DFT results

| compound | symmetry | case | theory | result |
|---|---|---|---|---|
| VMoAs₄ | Cm | (010) facet, 6.5 Å thin film | r2SCAN+SOC | work function 4.75 eV |
| Au₂Cu₈Ge | - | film with its surfaces parallel to the (100) planes, thickness t ≈ 13 Å (ordered-cell indices) | HSE06 | density of states within about 0.2 eV of the Fermi energy 0.246 states/eV per atom |
| Cs₂LiMnO₄ | Cmc2₁ | point defect Cl_{O} (site 2 of 3), substitution level 1/16 | HSE03 | calculated widest band gap in the vicinity of the Fermi level 3.193 eV; calculated gap between the highest occupied and lowest unoccupied levels 3.193 eV; total magnetic moment per cell 9 Bohr magnetons; largest local magnetic moment (spin contribution) 2.405 Bohr magnetons |
| SnGe₆Si | I4̄ | - | r2SCAN+D3(BJ) | formation enthalpy 0.03 eV atom⁻¹ |